{"formula": "Ga2YLaO6", "sg": "R32, #155", "xc": "DFT (r2SCAN)", "electron effective mass [electron masses]": 0.51}
{"formula": "Ta2ScYN4O2", "sg": "Cm, #8", "xc": "MVS", "electron effective mass [electron masses]": 0.41}